First-principles data

At the PBE+U level, Mn$_{2}$OS (space group R-3m) (spins ferromagnetic) shows a magnetic moment of 2.48 μB per atom. According to PW91, Mn$_{2}$CoNiSb$_{2}$ (space group R3m) has a magnetic moment of 1.17 μB per atom.